DFT results

Mg2SeS in P-4m2 by diffusion Monte Carlo on cohesion (with LDA's fixed nodes, against r²SCAN+rVV10) -> change in cohesive energy on going from DFT to diffusion QMC -0.13 eV/atom